{"formula": "ZnNiHf₂", "sg": "Fm3̄m", "xc": "r2SCAN meta-GGA", "atomic volume [Å^3/atom]": 16.9}